{"formula": "Nb3Ni2", "sg": "No. 139", "xc": "r2SCAN", "density [g/cm3]": 8.717, "mean nearest-neighbor separation [Å]": 2.658, "a-axis length [Å]": 3.204, "lattice constant c [Å]": 14.70, "avg. NN distance at the Ni site (14 neighbors) [Å]": 2.816}
{"formula": "Mg2SSe3Zn2", "sg": "No. 156", "xc": "HSE06", "density [g/cm3]": 3.896, "mean nearest-neighbor separation [Å]": 2.470, "a-axis length [Å]": 4.067, "lattice constant c [Å]": 13.34, "avg. NN distance at the Zn site (4 neighbors) [Å]": 2.466}
{"formula": "Mo", "sg": "No. 72", "xc": "r2SCAN", "density [g/cm3]": 10.01, "mean nearest-neighbor separation [Å]": 2.560, "a-axis length [Å]": 4.653, "b-axis length [Å]": 8.069, "lattice constant c [Å]": 5.089, "average distance from the Mo site to its first coordination shell [Å]": 2.791, "experimental value": "Mo (Im-3m): density 10220 kg/m³ (>99% pure)"}
{"formula": "MgPt2Y", "sg": "No. 123", "xc": "r2SCAN", "density [g/cm3]": 11.28, "mean nearest-neighbor separation [Å]": 2.852, "a-axis length [Å]": 3.481, "lattice constant c [Å]": 6.114, "avg. NN distance at the Mg site (14 neighbors) [Å]": 3.050}
{"formula": "Hf3GeO8", "sg": "C2/m", "xc": "r2SCAN", "density [g/cm3]": 8.694, "mean nearest-neighbor separation [Å]": 1.975, "a-axis length [Å]": 9.393, "b-axis length [Å]": 6.298, "lattice constant c [Å]": 4.753, "conventional unit cell angle β [deg]": 90.19}
{"formula": "Ag3Pd4", "sg": "No. 139", "xc": "r2SCAN", "density [g/cm3]": 11.23, "mean nearest-neighbor separation [Å]": 2.786, "a-axis length [Å]": 2.800, "lattice constant c [Å]": 28.26, "avg. NN distance at the Pd site (12 neighbors) [Å]": 2.803}
{"formula": "GaB2AlN3As", "sg": "Pm", "xc": "r2SCAN", "density [g/cm3]": 4.719, "mean nearest-neighbor separation [Å]": 1.752, "a-axis length [Å]": 4.872, "b-axis length [Å]": 3.093, "lattice constant c [Å]": 5.493, "conventional unit cell angle β [deg]": 90.04}
{"formula": "HfS3Se3V2", "sg": "No. 156", "xc": "r2SCAN+D3(BJ)", "density [g/cm3]": 5.505, "mean nearest-neighbor separation [Å]": 2.466, "a-axis length [Å]": 3.477, "lattice constant c [Å]": 17.68, "avg. NN distance at the V site (6 neighbors) [Å]": 2.458}
{"formula": "Al3BN2P2", "sg": "No. 6", "xc": "r2SCAN", "density [g/cm3]": 2.876, "mean nearest-neighbor separation [Å]": 1.861, "a-axis length [Å]": 5.460, "b-axis length [Å]": 3.288, "lattice constant c [Å]": 5.845, "conventional unit cell angle β [deg]": 90.19}
{"formula": "Cd2Sn2AsP2Sb", "sg": "C2", "xc": "r2SCAN", "density [g/cm3]": 5.275, "mean nearest-neighbor separation [Å]": 2.602, "a-axis length [Å]": 13.51, "b-axis length [Å]": 6.085, "lattice constant c [Å]": 6.180, "conventional unit cell angle β [deg]": 116.7}
{"formula": "AgGaSSe", "sg": "R3m", "xc": "r2SCAN+D3(BJ)", "density [g/cm3]": 5.079, "mean nearest-neighbor separation [Å]": 2.434, "a-axis length [Å]": 3.960, "lattice constant c [Å]": 41.70, "avg. NN distance at the Ag site (4 neighbors) [Å]": 2.425}
{"formula": "BiCa4Cl2P", "sg": "No. 10", "xc": "HSE06", "density [g/cm3]": 3.396, "mean nearest-neighbor separation [Å]": 2.947, "a-axis length [Å]": 7.405, "b-axis length [Å]": 4.344, "lattice constant c [Å]": 7.730, "conventional unit cell angle β [deg]": 112.1}
{"formula": "As2In3P", "sg": "No. 186", "xc": "r2SCAN", "density [g/cm3]": 5.277, "mean nearest-neighbor separation [Å]": 2.601, "a-axis length [Å]": 4.262, "lattice constant c [Å]": 21.02, "avg. NN distance at the In site (4 neighbors) [Å]": 2.616}
{"formula": "CaGaN", "sg": "No. 129", "xc": "PBEsol", "density [g/cm3]": 4.412, "mean nearest-neighbor separation [Å]": 2.027, "a-axis length [Å]": 3.534, "lattice constant c [Å]": 7.464, "avg. NN distance at the Ca site (5 neighbors) [Å]": 2.481, "experimental value": "a = 3.57, c = 7.558 Å (Z phase, filled θ-CuTi type); CaGaN (phase not stated): density 4.29 g/cm³ (tetragonal)"}
{"formula": "CSc8Si5", "sg": "No. 82", "xc": "r2SCAN", "density [g/cm3]": 3.257, "mean nearest-neighbor separation [Å]": 2.548, "a-axis length [Å]": 7.954, "lattice constant c [Å]": 8.253, "mean interatomic distance between carbon and its 4 nearest neighbouring atoms [Å]": 2.361, "mean interatomic distance between silicon and its 4 nearest neighbouring atoms [Å]": 2.684}
{"formula": "Ca6GeO2Si", "sg": "No. 225", "xc": "HSE06", "density [g/cm3]": 2.966, "mean nearest-neighbor separation [Å]": 2.550, "a-axis length [Å]": 9.419, "mean interatomic distance between germanium and its 12 nearest neighbouring atoms [Å]": 3.330, "mean interatomic distance between silicon and its 12 nearest neighbouring atoms [Å]": 3.330}